Calculated properties

Calculations on an interstitial He atom (He_{i}) in TiAlN2 (I4_1/amd) (in equilibrium with helium at 1 bar, assuming no compound precipitates) with DFT (r2SCAN) (remark: not checked against measurements) yield a log10 of the helium solubility (atoms per host atom) at 100 °C of -77.8, a log10 of the helium solubility (atoms per host atom) at 400 °C of -46.0 and a log10 of the helium solubility (atoms per host atom) at 800 °C of -31.3. With DFT (r2SCAN), we obtain for an interstitial He atom (He_{i}) in TaN (P-62m) (in equilibrium with helium at 1 bar, assuming no compound precipitates) (remark: not checked against measurements) a log10 of the helium solubility (atoms per host atom) at 100 °C of -73.9, a log10 of the helium solubility (atoms per host atom) at 400 °C of -43.8 and a log10 of the helium solubility (atoms per host atom) at 800 °C of -29.9.